According to r²SCAN, a V_O–F complex near the interface of Al₂O₃ with In-terminated InP(001) (0.1 Å into the amorphous Al2O3 from interface 1, the upper cation-terminated (001) face of InP against Al2O3) (remark: one site in one model; includes a wider rearrangement of the stack; not checked against measurements) has a final-minus-initial energy of the passivation reaction, exchanging atoms with molecular F₂, at EF = Ev + Eg/2 of InP of -5.76 eV and an energy of passivation by HF with release of 1/2 H₂ (exothermic if negative), Fermi level at mid-gap of InP of -2.94 eV. According to r²SCAN, V_O + F near the Al₂O₃/Al₀.₂₅Ga₀.₇₅N(0001) interface (1.1 Å into amorphous Al₂O₃ from interface 2 (N face, (000-1), of Al₀.₂₅Ga₀.₇₅N)) (remark: one site in one model; the defect moves or rebonds away from this site; not checked against measurements) has a final-minus-initial energy of the passivation reaction, exchanging atoms with molecular F₂, at EF = Ev + Eg/2 of Al₀.₂₅Ga₀.₇₅N of -5.90 eV and an energy of passivation by HF with release of 1/2 H₂ (exothermic if negative), Fermi level at mid-gap of Al₀.₂₅Ga₀.₇₅N of -3.08 eV. At the HSE06 level, defect complex of an oxygen vacancy and an added fluorine atom near the a-La₂O₃/a-SiO₂ heterointerface (within non-crystalline La₂O₃, 0.5 Å from interface no. 1) (remark: one site in one model; not checked against measurements) shows a passivation energy with respect to molecular F₂ for EF at midgap of amorphous La₂O₃ (exothermic < 0) of -5.72 eV and a ΔE of the reaction defect + HF → passivated defect + 1/2 H₂ at EF = midgap of amorphous La₂O₃ (ΔE < 0 exothermic) of -2.81 eV. According to r²SCAN, C on O's site with added F near the interface of amorphous HfO2 on amorphous InGaZnO4 (6.1 Å into the amorphous InGaZnO4 from interface 1) (remark: one site in one model; includes a wider rearrangement of the stack; an unsure charge correction; not checked against measurements) has a passivation energy with respect to molecular F₂ for EF at midgap of amorphous InGaZnO₄ (exothermic < 0) of -3.29 eV and a ΔE of the reaction defect + HF → passivated defect + 1/2 H₂ at EF = midgap of amorphous InGaZnO₄ (ΔE < 0 exothermic) of -0.47 eV. According to HSE06+D3(BJ), the F-decorated V_N near the interface of h-BN on 1L WSe₂ (1.9 Å into the h-BN from interface 1) (remark: one site in one model; includes a wider rearrangement of the stack; its depth differs with its charge; not checked against measurements) has a passivation reaction energy (exothermic negative), exchanging atoms with F₂ gas molecules, Fermi level at mid-gap of monolayer WSe₂ of -4.46 eV and a passivation reaction energy (negative if exothermic) from HF, releasing 1/2 H2 (Fermi level at mid-gap of monolayer WSe2) of -1.55 eV. According to r²SCAN, an O vacancy with added F near the SiO₂/Si(001) interface (model 3) (within non-crystalline SiO₂, 1.8 Å from interface no. 1) (remark: one site in one model; not checked against measurements) has a passivation reaction energy ΔEr (products minus reactants, F₂ molecules as the atom reservoir, EF at mid-gap of Si) of -3.85 eV and a defect passivation energy with HF as the reactant and 1/2 H₂ as the byproduct (Fermi energy at the center of the silicon bandgap, negative if exothermic) of -1.04 eV. At the r²SCAN level, a Si dangling bond (backed by three O) with added F near the interface of SiO2 on Si0.5Ge0.5(001) strained to Si (3.2 Å into the amorphous SiO2 from interface 2) (remark: one site in one model; the site was built around H, so may be tight; a lower structure may be missing; not checked against measurements) shows a final-minus-initial energy of the passivation reaction, exchanging atoms with molecular F₂, at EF = Ev + Eg/2 of Si₀.₅Ge₀.₅ of -6.18 eV and an energy of passivation by HF with release of 1/2 H₂ (exothermic if negative), Fermi level at mid-gap of Si₀.₅Ge₀.₅ of -3.36 eV. At the r²SCAN level, V_N + F near the SiO₂/GaN(1-100) interface (located in GaN, interface 1 at a distance of 0.5 Å) (remark: one site in one model; includes a wider rearrangement of the stack; not checked against measurements) shows a final-minus-initial energy of the passivation reaction, exchanging atoms with molecular F₂, at EF = Ev + Eg/2 of GaN of -3.47 eV and an energy of passivation by HF with release of 1/2 H₂ (exothermic if negative), Fermi level at mid-gap of GaN of -0.65 eV. At the HISS level, a regular Si-Si bond with an added F atom near the SiO₂/Si₀.₇₅Ge₀.₂₅(001) interface, Si₀.₇₅Ge₀.₂₅ strained to Si (located in Si₀.₇₅Ge₀.₂₅, interface 1 at a distance of 1.6 Å) (remark: one site in one model; not checked against measurements) shows a final-minus-initial energy of the passivation reaction, exchanging atoms with molecular F₂, at EF = Ev + Eg/2 of Si₀.₇₅Ge₀.₂₅ of -3.25 eV and an energy of passivation by HF with release of 1/2 H₂ (exothermic if negative), Fermi level at mid-gap of Si₀.₇₅Ge₀.₂₅ of -0.21 eV. According to r²SCAN, a Ge dangling bond (backed by two Ge and one Si) with added F near the interface of SiO2 on relaxed Si0.25Ge0.75(001) (located in Si₀.₂₅Ge₀.₇₅, interface 2 at a distance of 0.5 Å) (remark: one site in one model; the site was built around H, so may be tight; a lower structure may be missing; not checked against measurements) has a final-minus-initial energy of the passivation reaction, exchanging atoms with molecular F₂, at EF = Ev + Eg/2 of Si₀.₂₅Ge₀.₇₅ of -3.83 eV and an energy of passivation by HF with release of 1/2 H₂ (exothermic if negative), Fermi level at mid-gap of Si₀.₂₅Ge₀.₇₅ of -1.01 eV. According to HISS, Ge_3≡Ge• with added F near the interface of nitrided GeO₂ on Ge(001) (depth in Ge = 0.9 Å, relative to interface 2) (remark: one site in one model; the site was built around H, so may be tight; a lower structure may be missing; not checked against measurements) has a passivation reaction energy ΔEr (products minus reactants, F₂ molecules as the atom reservoir, EF at mid-gap of Ge) of -3.61 eV and a defect passivation energy with HF as the reactant and 1/2 H₂ as the byproduct (Fermi energy at the center of the germanium bandgap, negative if exothermic) of -0.57 eV.